First-principles data

## LuIn6GaN8 [P3m1]
PBEsol results
V/N: 15.1 Å³ per atom

## Mg2HgZn2O5 [R3m]
MACE-MPA-0 (machine-learned potential) results
V/N: 13.3 Å³ per atom

## In2LuAlSe2S4 [P1]
r²SCAN results
V/N: 22.4 Å³ per atom

## AuPd2In3 [No. 123]
HSE06 results
V/N: 18.2 Å³ per atom

## SnGe4Pb [No. 156]
PBEsol results
V/N: 27.7 Å³ per atom

## CrTiSi3C5 [P3m1]
N12 results
V/N: 10.7 Å³ per atom

## ScIrSi3 [No. 107]
optB86b-vdW+U results
V/N: 16.4 Å³ per atom

## Li3Au3H4F2 [No. 8]
LDA results
V/N: 10.6 Å³ per atom

## Mg2Cd2HgSeTe4 [No. 8]
r²SCAN results
V/N: 33.3 Å³ per atom

## Hf4N [No. 221]
MS-PBEl results
V/N: 17.9 Å³ per atom

## MnCuGa [No. 194], biaxial ε_∥ = +1.6%, (11-20) plane
r²SCAN results
V/N: 13.9 Å³ per atom

## Fe6AlGaSi4 [No. 139], ε_[001] = +1.5%, uniaxial
HSEsol results
V/N: 10.3 Å³ per atom